1. VAg₃Se₃S in R3m, #160, Fe on the vanadium site: DFT-HSE06 charge-state transition level (0/-1) referenced to the VBM 0.36 eV, charge-state transition level (0/-1) under the CBM 1.19 eV, charge-state transition level (-1/-2) referenced to the VBM 1.04 eV, charge-state transition level (-1/-2) under the CBM 0.51 eV
2. ZnMnHf₂ in P4/mmm, #123, (001) surface plane, Zn termination above Hf: DFT-r2SCAN work function 4.21 eV
3. 4H-SiC in P63mc, interstitial H: DFT-HSE06 charge-state transition level (+1/-1) referenced to the VBM 1.77 eV, charge-state transition level (+1/-1) under the CBM 1.37 eV
4. Ge₇Si₉ in P1, #1, (12̄0) surface plane, Ge₄Si₄ termination above Ge₃Si₅: DFT-r2SCAN work function 4.73 eV